First-principles data

## Y2WC2 (#136)
DFT-r2SCAN results
Y 4d PDOS at EF (states/eV/Y atom): 0.44
W 5d PDOS at EF (states/eV/W atom): 0.56
C 2p PDOS at EF (states/eV/C atom): 0.093

## Ca5Zn4Al (P4/mmm)
DFT-r2SCAN results
Ca 3d PDOS at EF (states/eV/Ca atom): 0.55
Zn 3d PDOS at EF (states/eV/Zn atom): 0.005
Al 3p PDOS at EF (states/eV/Al atom): 0.56

## K2Ni2USe4 (P-1)
DFT-r2SCAN results
Ni 3d PDOS at EF (states/eV/Ni atom): 0.51
U 6d PDOS at EF (states/eV/U atom): 0.13
U 5f PDOS at EF (states/eV/U atom): 0.88
Se 4p PDOS at EF (states/eV/Se atom): 0.053

## LaFe (#166)
r2SCAN+rVV10 results
La 5d PDOS at EF (states/eV/La atom): 0.69
La 4f PDOS at EF (states/eV/La atom): 0.084
Fe 3d PDOS at EF (states/eV/Fe atom): 0.74

## Zr4Rh2N (#227)
DFT-r2SCAN results
Zr 4d PDOS at EF (states/eV/Zr atom): 0.98
Rh 4d PDOS at EF (states/eV/Rh atom): 0.59
N 2p PDOS at EF (states/eV/N atom): 0.070

## FePd2Pt3 (#65)
DFT-r2SCAN results
Fe 3d PDOS at EF (states/eV/Fe atom): 0.35
Pd 4d PDOS at EF (states/eV/Pd atom): 0.64
Pt 5d PDOS at EF (states/eV/Pt atom): 0.57

## LaCu2InSi (#129)
DFT-r2SCAN results
La 5d PDOS at EF (states/eV/La atom): 0.65
La 4f PDOS at EF (states/eV/La atom): 0.075
Cu 3d PDOS at EF (states/eV/Cu atom): 0.12
In 5s PDOS at EF (states/eV/In atom): 0.034
In 5p PDOS at EF (states/eV/In atom): 0.36
Si 3p PDOS at EF (states/eV/Si atom): 0.35

## La2InGaTe5 (#36)
r2SCAN+rVV10 results
Te 5s PDOS at EF (states/eV/Te atom): 0.004
Te 5p PDOS at EF (states/eV/Te atom): 0.077

## Mn5Ge3 (#15)
DFT-r2SCAN results
Mn 3d PDOS at EF (states/eV/Mn atom): 0.70
Ge 4s PDOS at EF (states/eV/Ge atom): 0.047
Ge 4p PDOS at EF (states/eV/Ge atom): 0.21

## La8RhCu2 (#12)
DFT-r2SCAN results
La 5d PDOS at EF (states/eV/La atom): 0.79
La 4f PDOS at EF (states/eV/La atom): 0.094
Rh 4d PDOS at EF (states/eV/Rh atom): 0.28
Cu 3d PDOS at EF (states/eV/Cu atom): 0.089

## La10C4I15 (#2)
r2SCAN+rVV10 results
La 5d PDOS at EF (states/eV/La atom): 0.39
La 4f PDOS at EF (states/eV/La atom): 0.062
C 2p PDOS at EF (states/eV/C atom): 0.008
I 5p PDOS at EF (states/eV/I atom): 0.038

## CaZn6Si2 (P4/mmm)
DFT-r2SCAN results
Ca 3d PDOS at EF (states/eV/Ca atom): 0.27
Zn 3d PDOS at EF (states/eV/Zn atom): 0.008
Si 3p PDOS at EF (states/eV/Si atom): 0.23

## Ca3NiAu (#12)
DFT-r2SCAN results
Ca 3d PDOS at EF (states/eV/Ca atom): 0.47
Ni 3d PDOS at EF (states/eV/Ni atom): 0.60
Au 5d PDOS at EF (states/eV/Au atom): 0.028

## ScPd2Si3 (#12)
DFT-r2SCAN results
Sc 3d PDOS at EF (states/eV/Sc atom): 0.80
Pd 4d PDOS at EF (states/eV/Pd atom): 0.30
Si 3p PDOS at EF (states/eV/Si atom): 0.31

## MoRhPt3 (#8)
DFT-r2SCAN results
Mo 4d PDOS at EF (states/eV/Mo atom): 0.89
Rh 4d PDOS at EF (states/eV/Rh atom): 0.91
Pt 5d PDOS at EF (states/eV/Pt atom): 0.55

## La7Co2Bi3 (#65)
r2SCAN+rVV10 results
La 5d PDOS at EF (states/eV/La atom): 0.74
La 4f PDOS at EF (states/eV/La atom): 0.089
Co 3d PDOS at EF (states/eV/Co atom): 0.27
Bi 6s PDOS at EF (states/eV/Bi atom): 0.010
Bi 6p PDOS at EF (states/eV/Bi atom): 0.095